* TiMn2 in P63/mmc, +2% biaxial strain in the (0001) plane, other dimensions held: DFT-PBEsol (remark: doubtful) E(ε) − E(0) 15.41 meV/atom
* ordered Ge0.75Si0.25 in P-6m2, #187, uniaxial strain ∥ [0001]: -1.5%: DFT (r2SCAN) E(ε) − E(0) 3.024 meV/atom, longitudinal stress in uniaxial tension (+) or compression (−) -2.804 GPa
* monoclinic hafnium oxide in P21/c, #14, uniaxial strain ∥ [100]: +1.5%: DFT-PBE E(ε) − E(0) 1.905 meV/atom, longitudinal stress in uniaxial tension (+) or compression (−) 3.608 GPa
* CuAu-ordered InGaSb2 in P-4m2, +2% uniaxial strain along [110], other dimensions held: PET-OMat-S (machine-learned potential) E(ε) − E(0) 2.375 meV/atom, longitudinal stress in uniaxial tension (+) or compression (−) 1.121 GPa
* ordered Sc0.5In0.5N in R-3m, #166, -1.2% biaxial strain parallel to (0001): PET-OMat-S (machine-learned potential) E(ε) − E(0) 4.452 meV/atom, half-trace of the in-plane stress tensor (compression negative) -4.918 GPa
* In2 N7 Sc5 in C2/m, #12, +0.8% biaxial strain parallel to (010): SevenNet-0 (machine-learned potential) E(ε) − E(0) 1.638 meV/atom, half-trace of the in-plane stress tensor (compression negative) 2.745 GPa
* Hf6NiSb2 in P-62m, +1% biaxial strain in the (0001) plane, other dimensions held: PET-OMat-S (machine-learned potential) E(ε) − E(0) 3.525 meV/atom, half-trace of the in-plane stress tensor (compression negative) 2.641 GPa
* InGaZnO4 in R3m, +1.2% biaxial strain in the (0001) plane: DFT-PBEsol E(ε) − E(0) 2.520 meV/atom, half-trace of the in-plane stress tensor (compression negative) 3.000 GPa
* trichromium silicide (Cr3Si) in Fm-3m, #225, (110) biaxial strain, ε_∥ = +3%, ε_⊥ = 0: MACE-MPA-0 (machine-learned potential) E(ε) − E(0) 25.54 meV/atom, half-trace of the in-plane stress tensor (compression negative) 10.85 GPa
* ordered Ge0.5Si0.5O2 in Cmmm, #65, ε = +3% along [010], all other strain components zero: DFT-PBE E(ε) − E(0) 10.57 meV/atom, longitudinal stress in uniaxial tension (+) or compression (−) 12.09 GPa
* HfZrSn2S8 in P3m1, +1.6% biaxial strain in the (0001) plane: PET-OMAD-S+D3(BJ) (machine-learned potential) E(ε) − E(0) 5.035 meV/atom, half-trace of the in-plane stress tensor (compression negative) 2.389 GPa
* cubic Laves phase MgZn2, -2% biaxial strain parallel to (001): DFT-PBE (remark: doubtful) E(ε) − E(0) 6.598 meV/atom
* As1 Ga1 In2 P2 in Imm2, #44, (001) biaxial strain, ε_∥ = +1.5%, ε_⊥ = 0: WC E(ε) − E(0) 4.537 meV/atom, half-trace of the in-plane stress tensor (compression negative) 2.131 GPa
* Ba3ZrTi2O9 in P4mm, -2% biaxial strain in the (001) plane: SevenNet-l3i5 (machine-learned potential) E(ε) − E(0) 7.591 meV/atom, half-trace of the in-plane stress tensor (compression negative) -4.074 GPa
* As8 Ge3 K4 Na4 Si1 in C2, #5, (001) biaxial strain, ε_∥ = -3.6%, ε_⊥ = 0: PET-OMat-S (machine-learned potential) E(ε) − E(0) 12.52 meV/atom, half-trace of the in-plane stress tensor (compression negative) -2.104 GPa
* ordered PdIn0.5Al1.5 in Fmm2, #42, -2% biaxial strain parallel to (100): MACE-MPA-0 (machine-learned potential) E(ε) − E(0) 8.932 meV/atom, half-trace of the in-plane stress tensor (compression negative) -4.244 GPa